Computed values

Q: What does r2SCAN give for the (0 0 1) surface of tetragonal Al4IrPrSi2 (space group P4/mmm)?
A: The specific surface energy is 1.02 J/m².

Task: estimate the r2SCAN result for the (2 1 0) surface of cubic calcium orthogermanate (space group Fd-3m).
Answer: specific surface energy 1.09 J/m²

Task: estimate the r2SCAN result for the (1 1 1) surface of orthorhombic NbSi (space group Cmcm).
Answer: specific surface energy 1.40 J/m²

Task: estimate the r2SCAN result for the (1 0 1) surface of tetragonal AlZn2AgSe4 (space group I-42m).
Answer: specific surface energy 0.45 J/m²

Task: estimate the r2SCAN result for the (1 1 0) surface of triclinic IrHf7O16 (space group P1) (remark: may be polar).
Answer: specific surface energy 1.55 J/m²

Task: estimate the r²SCAN+rVV10 result for the (1 0 0) surface of tetragonal AlIn2Sb3 (space group I-4m2).
Answer: specific surface energy 0.61 J/m²

Task: estimate the r2SCAN result for the (1 0 3) surface of tetragonal Ni2Fe5 (space group I4/mmm).
Answer: specific surface energy 2.57 J/m²

Q: What does RPBE give for the (3 1 0) surface of monoclinic BiSn4In (space group C2/m) (remark: perhaps lowered by a distortion)?
A: The specific surface energy is 0.17 J/m².

Task: estimate the r²SCAN+rVV10 result for the (0 0 1) surface of tetragonal PdTl2Br4 (space group P4/mmm).
Answer: specific surface energy 0.22 J/m²

Task: estimate the r2SCAN result for the (20-21) surface of hexagonal Ni3MgB2 (space group P6422) (no spin).
Answer: specific surface energy 2.24 J/m²

Task: estimate the r²SCAN+rVV10 result for the (102) surface of GaAlAsP (space group I212121).
Answer: specific surface energy 1.01 J/m²

Q: What does r2SCAN give for the (1 0 0) surface of orthorhombic Pt4Y3Si4 (space group Immm)?
A: The specific surface energy is 1.47 J/m².

Task: estimate the r2SCAN result for the (2-10) surface of Bi17In6GaO36 (space group P1).
Answer: specific surface energy 0.37 J/m²

Q: What does r2SCAN give for the (3 1 1) surface of C15 Al2Sr?
A: The specific surface energy is 0.80 J/m².

Q: What does r2SCAN give for the (1 1 2) surface of orthorhombic In2Ba (space group Imma)?
A: The specific surface energy is 0.62 J/m².

Q: What does r2SCAN give for the (0 0 1) surface of orthorhombic AlZn2Sc2 (space group Cmmm)?
A: The specific surface energy is 1.44 J/m².

Task: estimate the r2SCAN result for the (1 0 0) surface of monoclinic CuNaTe2 (space group P21/c).
Answer: specific surface energy 0.22 J/m²

Q: What does r²SCAN+rVV10 give for the (1 0 6) surface of tetragonal InZnAgSe3 (space group I-42d)?
A: The specific surface energy is 0.52 J/m².

Task: estimate the r²SCAN+rVV10 result for the (1 1 1) surface of orthorhombic cadmium diarsenide (space group Pna21) (remark: may be polar).
Answer: specific surface energy 0.65 J/m²

Task: estimate the r²SCAN+rVV10 result for the (1 0 1) surface of tetragonal SnLa2CaN (space group P4/mmm).
Answer: specific surface energy 1.10 J/m²

Task: estimate the r2SCAN result for the (1 0 0) surface of cubic SnGa4S4 (space group Pa-3).
Answer: specific surface energy 0.65 J/m²

Task: estimate the r2SCAN result for the (1 1 3) surface of tetragonal Pd6FeMn (space group P4/mmm).
Answer: specific surface energy 1.74 J/m²

Task: estimate the r2SCAN result for the (0001) surface of rhombohedral tin sesquioxide (space group R-3).
Answer: specific surface energy 0.03 J/m²

Q: What does LDA give for the (1 1 -1) surface of monoclinic TiGeSi (space group C2/c)?
A: The specific surface energy is 1.67 J/m².